Crystal  Space group  System  Method  Remark  Result
NiCu6  C2/m  -  HSE12  -  calculated electronic band gap 0.00 eV
Ti3NbCN2  Imm2  -  PBEsol  -  volume per atom 11.2 Å^3/atom
Ba2Bi2O7  Imma  -  r²SCAN  -  ΔH_f -1.87 eV/atom
Sc3Pd4Zn2  C2/m  -  r²SCAN  -  unit-cell parameter a 7.913 Å; lattice constant b 4.629 Å; cell length c 8.373 Å; volumetric mass density 7.584 g/cm3; mean nearest-neighbour (NN) spacing 2.631 Å; conventional unit cell angle β 99.22 deg
CuPN2  I-42d  -1.6% uniaxial strain along [001]  HSE06  -  onset energy of strong light absorption (abs. coeff. 10/μm) 4.847 eV; reflectivity R(λ = 589 nm) 14.65 %; RI at 589 nm 2.240; extinction coefficient κ (λ = 589 nm) 0.000; RI at 193 nm 2.586; extinction coefficient κ (λ = 193 nm) 0.760
CIN  Pmmn  -  r²SCAN-L  -  average electron effective mass 1.21 mₑ
LaCrCl2F4  I4/mmm  +1% isotropic strain within the (001) plane  SOGGA11  -  magnetization M 0.38 μ_B/atom
ScAl2N3  Amm2  -  PET-OMAD-S (machine-learned potential)  -  volume per atom 11.0 Å^3/atom
Ga2Al8P4Sb5As  C2  +2% isotropic strain within the (001) plane  CHGNet 0.3.0 (machine-learned potential)  -  volume per atom 25.1 Å^3/atom
Y4SeS4  C2/m  -  PET-MAD-S 1.6 (machine-learned potential)  -  bulk modulus K 58 GPa
Hf3VCo4  P4/mmm  -  PBEsol  -  volumetric mass density 12.01 g/cm3; mean nearest-neighbour (NN) spacing 2.625 Å; unit-cell parameter a 3.065 Å; cell length c 12.10 Å; average distance from the Co site to its first coordination shell 2.643 Å
HgZn3S4  P3m1  -  r²SCAN  -  volume per atom 21.0 Å^3/atom
AlIn2Se3  P1  +3.6% uniaxial strain along [010]  r²SCAN+D3(BJ)  -  calculated lowest direct bandgap 1.101 eV
Ta3Co4Ag  P3m1  -  r²SCAN  -  density of states within about 0.2 eV of the Fermi energy 1.009 states/eV per atom; spin polarization near E_F -44.74 %; maximum local spin moment 2.016 μ_B
CuGa2SbS2  I-4m2  -  MVS  doubtful: the gap is so narrow that the bands may be inverted  directional harmonic mean hole mass ⟨1/m_h*⟩⁻¹ 0.283 mₑ
tetragonal YNbO4  -  +2% isotropic strain within the (001) plane  r²SCAN  doubtful: two programs disagree under PBEsol  total energy per atom referenced to zero strain 9.504 meV per atom
Cu6InSn  P-6m2  -  GAM  -  ΔH_f -0.08 eV/atom
C6H18N8O6S2  P-1  -  PBEsol+D3  -  calculated electronic band gap 2.84 eV
CoLa2C2  I4/mmm  -  PBEsol  -  magnetization M 0.10 μ_B/atom
Sr3PtIn3Sn2  P-62m  -  r²SCAN  -  density of states within about 0.2 eV of the Fermi energy 0.372 states/eV per atom
SrAu2GeTe4  I222  -  r²SCAN  doubtful: it relaxed to a cell whose proportions differ from the given one's by over 8%  median energy of optical transitions 3.808 eV
Nb2Mo5  C2/m  +3% isotropic strain within the (001) plane  HSE06  -  density of states within about 0.2 eV of the Fermi energy 0.436 states/eV per atom; total energy per atom referenced to zero strain 39.31 meV per atom; ⟨σ_∥⟩ (tension positive) 12.34 GPa
CaCuO2  P2_1/m  pressurized to 6 GPa  SevenNet-0 (machine-learned potential)  -  volume per atom 12.0 Å^3/atom
C4H10N12O8  C2/c  -  PBEsol+D3(BJ)  -  calculated electronic band gap 3.13 eV